DFT results

crystal; symmetry; method; result
La4GeS2; Cmcm; r2SCAN; formation energy -1.7 eV/atom
Bi8Ga14HfRuO36; P2; r2SCANh; density 7.34 g/cm³
TaIrAs; Pnma; r2SCAN; bulk modulus 234 GPa
silicon diselenide; P2_1/c; the study of doping limits (r2SCAN+rVV10, against HSE06's band edges); "n-type doping limit below the conduction-band bottom -0.23 eV; p-type doping limit above the valence-band top -0.57 eV"